Simulation summary

Compound	Space group	Case	Functional	Conduction band minimum below the vacuum level [eV]
monoclinic SnPtS4	C2/m	two-dimensional structure, 1 layer	MS2	4.76